Computed values

Q: What does PBE+D3(BJ) give for the (110) face of GaAs (gallium arsenide) (slab thickness = 22.0 Å) (remark: doubtful: it includes the strain energy of another functional's geometry)?
A: The specific surface energy is 0.83 J m⁻².
As measured, it has a surface energy of 0.86 J/m² (zinc-blende, (110) face).

Task: estimate the SevenNet-0 (machine-learned potential) result for the V_H (q = 0) defect in brucite-type CdH2O2 (supercell size: 30 atoms, reference: pure elements) (remark: doubtful: it includes the strain energy of another functional's geometry).
Answer: defect formation energy 1.96 eV

Q: What does HSE06@PBE give for inverse spinel magnesium gallate (Imma, no. 74)?
A: The calculated width of the largest electronic gap close to E_F is 4.399 eV and the calculated E_LUMO − E_HOMO is 4.399 eV.

Q: What does PET-MAD-S 1.6+D3(BJ) (machine-learned potential) give for Sb2STe2 (C2/m)?
A: The formation energy is -0.17 eV/atom.

Q: What does PBEsol give for Hg2Mg(100) surface (I4/mmm, no. 139) (slab thickness = 9.5 Å) (remark: doubtful)?
A: The density of states within about 0.2 eV of the Fermi energy is 0.313 states/eV per atom.

Task: estimate the LDA result for a two-dimensional (2D) nanosheet of berndtite (tin disulfide) (P-3m1, no. 164) (layer count 1).
Answer: average electron effective mass 0.37 m0

Q: What does PET-OMat-S (machine-learned potential) give for Mg4In8Sb3As (Cm)?
A: The formation energy is -0.08 eV/atom.

Q: What does PBEsol give for Co2NiTa (R-3m, no. 166)?
A: The cell volume per atom is 11.6 Å³/atom.

Task: estimate the PBEsol result for Ni2O4Zn spinel.
Answer: cell volume per atom 9.7 Å³/atom

Q: What does SCAN give for CsCl-type AlSc?
A: The density of states within about 0.4 eV of the Fermi energy is 0.448 states/eV per atom.

Task: estimate the PBEsol result for Al substituting for Si in fluorite-type CoSi2 (Fm-3m) (1 in 16).
Answer: ΔE_sub 0.36 eV

Task: estimate the PBE result for a two-dimensional (2D) nanosheet of ordered WS1.5Se0.5 (Pm, no. 6) (layer count 2) (remark: doubtful).
Answer: ionization energy 4.76 eV